Computed values

At the r²SCAN level, titanium aluminum oxide (Ti₂AlO) (P6₃/mmc) shows an imaginary part of the interband dielectric function at 0.5 eV of 31, an imaginary part of the interband dielectric function at 0.75 eV of 28, an imaginary part of the interband dielectric function at 1 eV of 23, an imaginary part of the interband dielectric function at 1.25 eV of 27, an imaginary part of the interband dielectric function at 1.5 eV of 29 and an imaginary part of the interband dielectric function at 2 eV of 24.
According to r²SCAN+U, Sr3Mn2MoO9 (P-3m1) has an imaginary part of the interband dielectric function at 3 eV of 2.6 and an imaginary part of the interband dielectric function at 5 eV of 2.8.
At the r²SCAN level, neodymium ruthenium germanide (NdRu₂Ge₂) (I4/mmm) shows an imaginary part of the interband dielectric function at 0.5 eV of 31, an imaginary part of the interband dielectric function at 0.75 eV of 30, an imaginary part of the interband dielectric function at 1 eV of 16, an imaginary part of the interband dielectric function at 1.25 eV of 12, an imaginary part of the interband dielectric function at 1.5 eV of 11 and an imaginary part of the interband dielectric function at 2 eV of 16.
According to r²SCAN, HfNiIrPt intermetallic (Pmmm) has an imaginary part of the interband dielectric function at 3 eV of 29 and an imaginary part of the interband dielectric function at 5 eV of 10.